Crystal & Symmetry & Theory & Total magnetic moment per atom [Bohr magnetons per atom] \\
\hline
Cu$_{2}$CaO$_{4}$ & I4$_{1}$/a & r2SCAN+U & 0.00 \\